Simulation summary

RPBE on rescaled r2SCAN geometries predicts that a free-standing 0.79 nm thick (10-10) film of NbSi2 (P6222) (11 atomic layers, both faces Si-terminated and cut 0.66 Å above the next Si layer, 300 K, current along [1-210]) (remark: not checked against measurements) has a ballistic conductance per width of 2.51 G₀/nm, a ballistic conductance per cross-sectional area of 0.246 ×10¹⁵ S/m², a ratio to the bulk's ballistic conductance per area of 0.695 and a ratio to the bulk's conductivity (at the same constant relaxation time) of 0.484.